Computed values

compound & symmetry & theory & result \\
\hline
Fr2AgAmCl6 & Fm-3m & r2SCAN+rVV10 & cell volume per atom 31.3 Å³ per atom \\
Cu2HgO3 & Pmmn & HSE06 hybrid DFT & theoretical energy band gap 1.21 eV \\